First-principles data

* Ga<sub>2</sub>O<sub>3</sub> in the amorphous state, O atom (bonded to 3 Ga; 3.76 Å from the defect) (the lower in coupling of 2 such) at interstitial H (charge +1; as a hydroxyl; nearest metals Ga at 2.4 Å, Ga at 2.4 Å, Ga at 2.6 Å, Ga at 2.7 Å and Ga at 3.4 Å): LAK on r²SCAN geometries (remark: such values missed their lab check; a learned potential made the glass) quadrupole coupling C_Q of ¹⁷O 4.46 MHz
* non-crystalline In-Ga oxide of metal composition In:Ga = 3:1, O atom (bonded to 2 In and 1 Ga; 3.22 Å from the defect) at an O vacancy holding one H (charge -1; as H on metal; the missing O was bonded to 3 In and 1 Ga; nearest metals In at 2.1 Å, In at 2.2 Å, Ga at 2.5 Å, In at 2.7 Å and In at 3.6 Å): HSE06 on r²SCAN geometries (remark: such values missed their lab check; a learned potential made the glass; it may ionize in a larger cell; metals trap two of the electrons, and in HSE06 such forms are almost never as stable as charge +1) quadrupole coupling C_Q of ¹⁷O 5.39 MHz
* amorphous Ga-Zn oxide (Ga:Zn = 2:1), O atom (bonded to 3 Ga; 2.45 Å from the defect) at an O vacancy holding one H (charge -1; as H on metal; the missing O was bonded to 2 Ga and 2 Zn; nearest metals Ga at 1.6 Å, Ga at 2.1 Å, Zn at 2.4 Å, Zn at 3.3 Å and Zn at 3.4 Å): LAK on r²SCAN geometries (remark: such values missed their lab check; a learned potential made the glass; metals trap two of the electrons; includes a lasting rearrangement of the glass) quadrupole coupling C_Q of ¹⁷O 4.70 MHz
* non-crystalline Ga-Zn oxide of metal composition Ga:Zn = 1:5, O atom (bonded to 1 Ga and 2 Zn at 1.82 to 1.90 Å), pristine, quenched model 6: r2SCAN (remark: such values missed their lab check; a learned potential made the glass) quadrupole coupling C_Q of ¹⁷O 4.14 MHz, field-gradient asymmetry η 0.53
* amorphous oxide with a metal composition of In:Ga:Zn = 2:3:1, O atom (bonded to 2 In and 2 Ga; 3.75 Å from the defect) at an O vacancy holding one H (charge -1; as H on metal; the missing O was bonded to 1 In and 2 Ga; nearest metals In at 1.8 Å, Ga at 1.8 Å, Ga at 2.4 Å, Zn at 2.8 Å and In at 2.9 Å): HSE06 on r²SCAN geometries (remark: such values missed their lab check; a learned potential made the glass; metals trap two of the electrons, and in HSE06 such forms are almost never as stable as charge +1) quadrupole coupling C_Q of ¹⁷O 3.98 MHz
* non-crystalline In-Ga oxide of metal composition In:Ga = 2:1, O atom (bonded to 3 In and 1 Ga at 1.85 to 2.36 Å) (the lower in coupling of 2 such), pristine, quenched model 3: HSE06 on r²SCAN geometries (remark: such values missed their lab check; a learned potential made the glass) quadrupole coupling C_Q of ¹⁷O -2.70 MHz
* amorphous In-Ga-Zn oxide (In:Ga:Zn = 2:1:1), O atom (bonded to 2 In, 1 Ga and 1 Zn; 2.89 Å from the defect) at an O vacancy holding one H (charge -1; as H on metal; the missing O was bonded to 3 In and 1 Zn; nearest metals In at 1.8 Å, In at 2.1 Å, Zn at 2.2 Å, In at 2.3 Å and Ga at 3.2 Å): r2SCAN (remark: such values missed their lab check; a learned potential made the glass; it may ionize in a larger cell; metals trap two of the electrons, and in HSE06 such forms are almost never as stable as charge +1) quadrupole coupling C_Q of ¹⁷O 2.95 MHz, field-gradient asymmetry η 0.88
* amorphous oxide with a metal composition of In:Ga:Zn = 2:1:2, O atom (bonded to 3 In and 1 Ga; 2.49 Å from the defect) at an O vacancy (charge 0; the missing O was bonded to 2 In and 1 Ga; nearest metals In at 1.5 Å, In at 2.0 Å, Ga at 2.1 Å, Ga at 3.2 Å and Zn at 3.4 Å): HSE06 on r²SCAN geometries (remark: such values missed their lab check; a learned potential made the glass) quadrupole coupling C_Q of ¹⁷O -2.70 MHz
* non-crystalline Ga-Zn oxide of metal composition Ga:Zn = 1:2, O atom (bonded to 1 Ga and 3 Zn; 3.48 Å from the defect) at an O vacancy holding two H (charge 0; as two H on metals; the missing O was bonded to 1 Ga and 3 Zn; nearest metals Zn at 2.0 Å, Ga at 2.2 Å, Zn at 2.3 Å, Zn at 2.3 Å and Ga at 3.3 Å): LAK on r²SCAN geometries (remark: such values missed their lab check; a learned potential made the glass) quadrupole coupling C_Q of ¹⁷O 3.24 MHz
* non-crystalline In-Ga oxide of metal composition In:Ga = 1:5, O atom (bonded to 1 In and 2 Ga at 1.79 to 2.02 Å), pristine, quenched model 3: r2SCAN (remark: such values missed their lab check; a learned potential made the glass) quadrupole coupling C_Q of ¹⁷O 5.82 MHz, field-gradient asymmetry η 0.16
* non-crystalline In-Zn oxide of metal composition In:Zn = 1:2, O atom (neighbours Zn at 1.98 Å (which has 4 O), Zn at 2.09 Å (4 O), In at 2.10 Å (4 O), Zn at 2.13 Å (3 O); 2.38 Å from the defect) at an O vacancy with one H 2.5 Å away (charge -1; as H on metal; the missing O was bonded to 1 In and 3 Zn; the metals nearest to the vacant site are In at 1.6 Å, Zn at 1.8 Å, Zn at 1.8 Å, Zn at 2.1 Å and In at 3.4 Å): HSE06 on r²SCAN geometries (remark: such values missed their lab check; a learned potential made the glass; it may ionize in a larger cell; metals trap two of the electrons, and in HSE06 such forms are almost never as stable as charge +1) quadrupole coupling C_Q of ¹⁷O 2.14 MHz, field-gradient asymmetry η 0.62
* non-crystalline Ga-Zn oxide of metal composition Ga:Zn = 5:1, O atom (bonded to 1 Ga and 2 Zn; 3.56 Å from the defect) at an O vacancy holding one H (charge +1; as H on metal; the missing O was bonded to 3 Ga; nearest metals Ga at 1.8 Å, Ga at 2.3 Å, Ga at 3.1 Å, Zn at 3.1 Å and Ga at 3.5 Å): LAK on r²SCAN geometries (remark: such values missed their lab check; a learned potential made the glass; the sign means little, as η is near 1) quadrupole coupling C_Q of ¹⁷O -4.68 MHz